Calculated properties

RPBE predicts that Si at the grain boundary of a Σ3 (110) twist bicrystal of bcc W (GB solute coverage = 1.17 atoms nm⁻²) (remark: the same calculation in r2SCAN missed its lab check) has a strongest-binding-site segregation energy, relative to the most stable site in bulk W (negative if bound) of -0.31 eV.